| formula | space group | case | method | remark | result |
|---|---|---|---|---|---|
| rhombohedral BaBi2Te4 | R-3m, no. 166 | - | rVV10 | without LO-TO splitting | highest-frequency Γ mode without LO–TO splitting 132 cm-1 |
| CsCl-type RhIn | Pm-3m, no. 221 | -0.8% biaxial strain in the (110) plane | r2SCAN meta-GGA | - | lowest zone-center optical phonon frequency (negative if imaginary) 171.1 cm-1 |
| rhombohedral Al5N2As3 | R3m, no. 160 | - | DFT-LDA | - | near-Fermi-level density of states (DOS, window half-width ≈ 0.2 eV) 0.083 states/eV per atom |
| monoclinic CoAsO4 | C2/m, no. 12 | - | r²SCAN+D3(BJ) | - | effective mass of electrons 1.12 m_0 |
| WC-type NbN | - | - | optB88-vdW | - | lowest zone-center optical phonon frequency (negative if imaginary) 491.5 cm-1 |
| tetragonal PtAu2Zn | P4/mmm, no. 123 | on the lattice of NiAu2Zn | rMS-RPBEl | - | near-Fermi-level density of states (DOS, window half-width ≈ 0.2 eV) 0.225 states/eV per atom |
| orthorhombic TiTaNb6 | Amm2, no. 38 | - | r²SCAN+SOC | - | near-Fermi-level density of states (DOS, window half-width ≈ 0.2 eV) 1.405 states/eV per atom |
| MnRh2Ga | Fm-3m | +0.75% uniaxial strain along [001] | BEEF-vdW | - | average volume per atom 14 Å3/atom |